DFT results

1. NH3 adsorbed on Ir(211) precovered with 1.6 hfac per nm², 1.82 nm² cell, hfac: hexafluoroacetylacetonate: rev-vdW-DF2 smallest bond length between N of the adsorbate and Ir of the surface 2.14 Å, maximum N-H bond length within the adsorbate 1.03 Å